{"formula": "Au2CuGa3Sn3Zr3", "sg": "P-1", "xc": "PBEsol", "mean bond length at the Cu site for 12-fold coordination [Å]": 2.945}
{"formula": "AgCuIn4Sn4", "sg": "Amm2", "xc": "PBEsol", "mean bond length at the Cu site for 12-fold coordination [Å]": 3.024}
{"formula": "Cu3AgIn2", "sg": "P1", "xc": "r²SCAN", "mean bond length at the Cu site for 12-fold coordination [Å]": 2.792}